Computed values

Within r2SCAN, W2BeB in Amm2, orthorhombic is found to have an enthalpy of formation of -0.38 eV atom⁻¹.
Ga2GeTe in I-42d, tetragonal was studied in PBEsol, where its enthalpy of formation equals -0.16 eV atom⁻¹.
Within r2SCAN+U, BaVWO6 in C2/c, monoclinic is found to have an enthalpy of formation of -2.65 eV atom⁻¹.
RbLiZn2O3 in P42/mnm was studied in r2SCAN, where its enthalpy of formation equals -1.69 eV atom⁻¹.